Compound, Space group, Case, Functional, Remark, Result
Zn2Cu3NiSe8, "Imm2, orthorhombic", -, TM, doubtful: it includes the strain energy of another functional's geometry, formation energy -0.08 eV/atom
(11-20) Sr2P surface, "R-3m, rhombohedral", d_slab = 4.5 Å, GGA-PBEsol, -, calculated band gap 0.00 eV
VRh5, -, "(010) film, about 11 Å thick, with Pd for the outermost Rh", LDA, -, work function 5.10 eV
1T-SiTe2, P-3m1, "Mn substituting for Si, 1 in 9", rev-vdW-DF2, doubtful: it includes the strain energy of another functional's geometry, substitution energy -0.81 eV
Zr3O, R-3c, -, HSE, -, calculated band gap 0.00 eV
CaLaAuCu, F-43m, "Eu substituting for Ca, 1 in 8", PET-OMat-S (machine-learned potential), -, substitution energy 0.05 eV
Ta3WCu4Al4, "Cm, monoclinic", "neutral missing Ta atom (next to 5 Al, 7 Cu, 3 Ta and 1 W), 36-atom supercell", LDA, -, density of states within about 0.4 eV of the Fermi level 0.482 states/eV per atom
RhTaO4, P2/c, -, GGA-PBEsol, without LO-TO splitting, highest zone-center phonon 780 cm-1
(10-10) ZrNi3Zn2 surface, "P-3m1, trigonal", d_slab = 3.6 Å, HSE, -, work function 3.32 eV
(11-20) CsLiHgF6 surface, "P312, trigonal", d_slab = 10.9 Å, MS-PBEl, doubtful: it includes the strain energy of another functional's geometry, surface energy 0.01 J/m2
HfZrW2C4, "C2/m, monoclinic", "neutral missing C atom (next to 1 Hf, 3 W and 2 Zr), 32-atom supercell", r²SCAN, -, density of states within about 0.4 eV of the Fermi level 0.298 states/eV per atom
(110) Ti3FeRh2 surface, "P4/mmm, tetragonal", d_slab = 4.1 Å, rMS-RPBEl, doubtful, density of states within about 0.2 eV of the Fermi level 0.770 states/eV per atom
Sr2YRh4Sb3, "P-4m2, tetragonal", "neutral Sb self-interstitial, 30-atom supercell, referenced to the pure elements", r²SCAN, -, formation energy 1.06 eV
β-gallium oxide, "C2/m, monoclinic", "Ni substitutional on Ga (6-fold site), 8.33% Ni-doped", HSE, -, calculated gap between filled and empty levels 2.279 eV; net spin moment of the cell 1 μB; largest spin moment on one atom 0.884 μB
(010) Ta5Ru surface, "Cmmm, orthorhombic", d_slab = 6.8 Å, r²SCAN, -, work function 4.87 eV
Sc4AgCu, "P4/mmm, tetragonal", "Cd substitutional on Cu, substituted fraction x = 1/4", HSEsol, -, density of states within about 0.4 eV of the Fermi level 0.749 states/eV per atom; spin polarisation near the Fermi level 10.03 %; largest spin moment on one atom 0.498 μB
MgZn2S3, "I-4m2, tetragonal", -, revPBE0, -, calculated widest gap near the Fermi level 4.423 eV; calculated gap between filled and empty levels 4.423 eV
SrCd2N2, "P-3m1, trigonal", -, r²SCAN, -, volume 16.7 Å³/atom
BaInP, "Pnma, orthorhombic", "Se substitutional on P, substituted fraction x = 1/8", r²SCAN, -, substitution energy -0.74 eV
In2Ga2Se5Te, Cm, -, r2SCAN+D3(BJ), -, volume 26.8 Å³/atom
molybdenum, -, "substitutional Pd impurity, substituted fraction x = 1/32", OFR2, doubtful: it includes the strain energy of another functional's geometry, substitution energy 0.83 eV
Ni3Sn2, R-3m, -, HISS, -, density of states within about 0.2 eV of the Fermi level 0.383 states/eV per atom
(100) La3Co surface, "Pnma, orthorhombic", d_slab = 6.9 Å, r²SCAN, -, mean distance to the nearest neighbour 2.480 Å; distance between the film's outermost nuclei 6.256 Å; shortest distance between two atoms 2.149 Å
HfZr2Se4, "P1, triclinic", -, PET-MAD-S 1.6 (machine-learned potential), -, energy of mixing from Zr3Se4 and Hf3Se4 in the C2/m structure -2.918 meV/atom
GaAl2Sb3, P2, "In substituting for Ga, 1 in 4", PET-OMAD-S (machine-learned potential), -, substitution energy 0.15 eV
Ag2Cu7, C2/m, "(100) surface, 20.8 Å film", GGA-PBEsol, -, work function 4.53 eV
(100) La3B4 surface, "Immm, orthorhombic", d_slab = 4.8 Å, HISS, -, calculated band gap 0.00 eV
YFe2AsP, "Fmm2, orthorhombic", -, LDA, -, calculated band gap 0.00 eV
(111) CrCo3 surface, "Pm-3m, cubic", d_slab = 6.0 Å, PBEsol+DMFT, -, largest lasting moment of a d shell in the paramagnet 1.768 μB; largest instantaneous moment of a d shell 2.779 μB; mass enhancement of the quasiparticles 2.092
HgP2, "Cm, monoclinic", -, r2SCAN+D3(BJ), -, lattice constant a 5.644 Å; lattice constant b 3.260 Å; lattice constant c 7.618 Å
TaWMo, -, "(100)-oriented film, approximately 13 Å thick, with Co on the outermost Mo sites", r²SCAN, -, work function 3.89 eV
Mg2Hf2Pt3, R3m, -, GGA-PBEsol, -, density of states within about 0.4 eV of the Fermi level 0.386 states/eV per atom